Simulation summary

Al6CuPt (P4/mmm, tetragonal), neutral copper vacancy, 32-atom cell
functional: PBEsol
electronic density of states near the Fermi level (within about 0.4 eV): 0.376 states/eV per atom

Ti2SiMoC4 (P3m1, trigonal), neutral titanium-on-molybdenum antisite defect (site 2 of 2), 48-atom cell
functional: LDA
electronic density of states near the Fermi level (within about 0.4 eV): 0.388 states/eV per atom

Co7Rh3 (P-6m2, hexagonal), substitutional zinc impurity at the cobalt site (site 3 of 4), 4.76% Zn
functional: PBEsol
electronic density of states near the Fermi level (within about 0.4 eV): 1.145 states/eV per atom
spin polarization around the Fermi energy: -20.19 %
total spin magnetic moment of the cell: 38.66 Bohr magnetons
maximum local spin moment: 1.814 Bohr magnetons

AlB2-type VB2 (P6/mmm, hexagonal), substitutional aluminum impurity at the boron site, 1 in 16
functional: MACE-MPA-0 (machine-learned potential)
substitution energy: 3.58 eV

HgCdSSe (P3m1, trigonal), (11-20)-oriented surface, 6.4 Å film
functional: r²SCAN
γ_surf: 0.29 J/m2

CaGaAl2, (001) film, about 11 Å thick (on the ordered crystal's own axes), with In for the outermost Al
functional: r²SCAN
work function φ: 4.17 eV

Ba6PN2 (P-1), neutral Ba vacancy (next to 2 N and 1 P), 36-atom cell
functional: HSE06
electronic density of states near the Fermi level (within about 0.4 eV): 0.336 states/eV per atom

Pt4LaCa (F-43m, cubic), substitutional gold impurity at the platinum site, 1 in 16
functional: r²SCAN
substitution energy: 0.60 eV